Computed values

bilayer of WSSe (S-W-Se from the bottom) on WSSe (Se-W-S from the bottom) sliding from AbA BcB to AbA CaC stacking, bottom-up stacking notation, uppercase anions by rev-vdW-DF2 (remark: the same calculation in r2SCAN+rVV10 missed its lab check; sensitive to the choice of valence shells) => Frenkel–Kontorova width of a shear-type domain wall 4.03 nm
an antiparallel bilayer of HfSe2 sliding from AbC AcB to AbC BaC stacking, under a vertical pressure of 4 GPa, sites lettered from the bottom, anions in capitals by r2SCAN+rVV10 (remark: this method missed its lab check) => Frenkel–Kontorova width of a shear-type domain wall 2.78 nm
parallel H-MoTe2 bilayer switching from AbA BcB to AbA CaC stacking by interlayer sliding, layers pressed together at 1 GPa, registry given from bottom to top, anions as capital letters by optB86b-vdW (remark: the same calculation in r2SCAN+rVV10 missed its lab check; sensitive to the choice of valence shells) => Frenkel–Kontorova width of a shear-type domain wall 2.74 nm
R-type WS2 homobilayer switching from AbA BcB to AbA CaC stacking by interlayer sliding, layers pressed together at 4 GPa, registry given from bottom to top, anions as capital letters by rev-vdW-DF2 (remark: the same calculation in r2SCAN+rVV10 missed its lab check; sensitive to the choice of valence shells) => Frenkel–Kontorova width of a shear-type domain wall 2.67 nm